Simulation summary

compound & case & functional & remark & quadrupole coupling C_Q of ⁶⁷Zn [MHz] \\
\hline
amorphous In-Ga-Zn oxide (In:Ga:Zn = 2:1:2) & Zn atom (bonded to 4 O at 1.91 to 2.01 Å), defect-free, quenched sample 7 & HSE06 on r2SCAN geometries & such values missed their lab check; a learned potential made the glass & 12.4 \\